the gas-phase dissociative ionization e⁻ + MoCl(NH2) → Mo(NH2) + Cl⁺ + 2 e⁻ by r2SCAN-D4//ωB97X-D3(BJ) (remark: not checked against measurements; a structure keeps a stray imaginary mode) => reaction threshold energy from thermochemistry at 0 K 17.49 eV
Fe at the bcc Mo Σ5 (310)[001] symmetric tilt GB, A = 0.78 nm² per solute by PBEsol (remark: only its sign in r2SCAN was checked against measurements) => free-surface minus interface segregation energy per solute atom (Rice-Wang, negative = embrittling), with the most stable site on either fracture surface -0.42 eV